DFT results

Task: estimate the PBEsol on HSE06 geometries result for the N_O–C_O pair in baddeleyite-type HfO2 (charge +2, spin 1/2, on the O site with 3 Hf at a mean 2.08 Å and the O site with 3 Hf at a mean 2.08 Å, about C1 symmetry, nucleus: Hf with 5 O at 2.05 to 2.15 Å, 1 N at 2.25 Å and 1 C at 2.27 Å, 2.27 Å from the atom with the most spin) (remark: hardly checked against measurements for such a metal; the orbital term is left out, and may be large; the isotropic part lacks core polarization).
Answer: A_iso(¹⁷⁷Hf) -9.69 MHz and axial hyperfine constant b of hafnium-177 with A∥ = a + 2b 14.8 MHz

Q: What does HSE06 give for Ti on Hf's site in HfZrO4 (space group Pc) (polar orthorhombic phase, Hf and Zr in alternate (001) planes, charge +1, spin 1/2, about C1 symmetry, nucleus: Hf with 7 O at 2.02 to 2.52 Å, 4.66 Å from the atom with the most spin) (remark: hardly checked against measurements for such a metal; a lower, rearranged state exists; the isotropic part lacks core polarization)?
A: The A_iso(¹⁷⁷Hf) is -2.53 MHz and the axial hyperfine constant b of hafnium-177 with A∥ = a + 2b is 1.04 MHz.

Task: estimate the PBEsol on HSE06 geometries result for the H_i–V_Hf pair in zircon-type HfSiO4 (charge 0, spin 1/2, about C1 symmetry, nucleus: Hf with 8 O at 2.11 to 2.26 Å, 4.59 Å from the atom with the most spin) (remark: this charge is never the stable one; the isotropic part lacks core polarization).
Answer: A_iso(¹⁷⁷Hf) -1.76 MHz and axial hyperfine constant b of hafnium-177 with A∥ = a + 2b -0.08 MHz